DFT results

[PBEsol+D3(BJ)] ordered Sr0.5Ca0.5H2 (space group Pmn21): electron band mass = 0.89 m_0
[GGA-PBEsol] SnGe3Si2N8 (space group Pm), +6.75% shear strain between [001] and [010]: electron band mass = 0.30 m_0
[GGA-PBE] LiBaLaTeO6 (space group F-43m), external pressure of 16 GPa: electron band mass = 0.97 m_0
[GGA-PBE] Ba2SrTi3O9 (space group Cm), (001) plane strained biaxially by -0.5%: electron band mass = 1.10 m_0
[PBE+rVV10L] PbSiN2 (space group P3m1), (0001) plane strained biaxially by -0.5% (remark: doubtful): electron band mass = 0.58 m_0
[GGA-PBE] GaAlBN3 (space group P3m1), at 7.5 GPa: electron band mass = 0.41 m_0
[GGA-PBEsol] KNaTiO3 (space group C2/c), uniaxially strained by +3% along [010] (remark: doubtful): electron band mass = 3.66 m_0
[GGA-PBE] CaGaSiH (space group P3m1), in the unit cell of CaGaGeH (remark: doubtful: the gap is so narrow that the bands may be inverted): electron band mass = 0.26 m_0
[r²SCAN] BaSr2Cl6 (space group P-6): electron band mass = 0.60 m_0
[AM05] InAlBN3 (space group P3m1): electron band mass = 0.26 m_0
[LDA] ordered Ga0.5Al0.5N (space group Cm): electron band mass = 0.26 m_0
[GGA-PBE] GeSc2Te4 (space group I-4m2) (remark: doubtful: the gap is so narrow that the bands may be inverted): electron band mass = 0.41 m_0
[r²SCAN] Cu2PbO2 (space group C2/c), applied [001]–[010] shear of +3.38%: electron band mass = 0.42 m_0
[GFN1-xTB (tight binding)] ZrSi5C6 (space group P3m1): electron band mass = 5.68 m_0
[GGA-PBEsol] Cs2CuScCl6 (space group P-3m1), (11-20) plane strained biaxially by -1%: electron band mass = 1.44 m_0
[rev-vdW-DF2] CrPS4 (space group C2/m), (001) plane strained biaxially by -0.75%: electron band mass = 1.10 m_0
[GGA-PBEsol] melilite-type Ba2ZnGe2O7: electron band mass = 0.37 m_0
[r²SCAN] MgZn2Te3 (space group Imm2), (001) plane strained biaxially by +1%: electron band mass = 0.14 m_0
[GGA-PBEsol] rutile (TiO2) (remark: doubtful): electron band mass = 0.82 m_0; vs experiment: TiO2 (anatase, I41/amd): electron mass = 1 m_e (single crystal)
[PBE+D3(BJ)+SOC] InSe, isolated sheet, biaxial in-plane strain ε = +0.75%: electron band mass = 0.18 m_0
[revPBE] ordered Ga0.25In0.25Al0.5N (space group P4/mmm), external pressure of 2 GPa: electron band mass = 0.27 m_0
[GGA-PBEsol] RbAlPBr (space group Cc), (100) plane strained biaxially by +0.5%: electron band mass = 0.29 m_0
[r²SCAN] LaBiGa2O6 (space group P-3m1): electron band mass = 0.53 m_0
[GGA-PBE] ordered PbZr0.5Ti0.5O3 (space group P4/mmm) (remark: doubtful): electron band mass = 0.76 m_0